DFT results

Compound	Space group	Theory	Second-order elastic constant C44 [GPa]	expt.
CsRbCl2	P-3m1	MACE-MPA-0 (machine-learned potential)	7.13	-
TaW2MoN4 (tantalum tungsten molybdenum nitride)	P3m1, no. 156	PET-OMAD-S (machine-learned potential)	47.31	-
NbW4MoC6	P-6m2	PET-MAD-S 1.6 (machine-learned potential)	193.7	-
fluorite-type CoSi2	Fm-3m	PBE	83.35	C44 = 84 GPa (single crystal, 298 K, ultrasonic)